Calculated properties

1. amorphous InGaZnO4 generated with a cooling rate of 270 K/ps, O atom (bonded to 1 In, 1 Ga and 1 Zn at 1.84 to 2.14 Å), sample 4, generated by quenching, no defect introduced: r²SCAN (remark: such values missed their lab check; a learned potential made the glass) ¹⁷O quadrupole coupling C_Q (eQV_zz/h) 4.11 MHz, asymmetry η_Q of the quadrupole coupling tensor 0.18